Calculated properties

1. triclinic ordered SbBr$_{2.5}$Cl$_{0.5}$ (P1): a fit to the RPA's screening (on r2SCAN's bands) inverse screening length 1.12 Å⁻¹
2. trigonal Mg-Pb-Bi compound MgPb$_{2}$Bi$_{2}$ (P$\bar{3}$m1): DFT (r2SCAN) B$_{0}$ 28 GPa
3. monoclinic Ta$_{2}$O$_{3}$F$_{3}$ (C2/c): DFT (r2SCAN) mean atomic volume 15.5 Å3/atom
4. α-GaAgO$_{2}$ (R$\bar{3}$m), carriers: holes, per-atom: 0.05: DFT (r2SCAN) superconducting T$_{c}$ at 0.05 holes/atom (r2SCAN) 0.0 K, r2SCAN superconducting transition temperature from anisotropic theory with 0.05 holes per atom 0.0 K, r2SCAN λ$_{ep}$ at a hole doping of 0.05 h⁺/atom 0.24, Allen–Dynes log-average phonon frequency (0.05 holes/atom, r2SCAN) 33.4 meV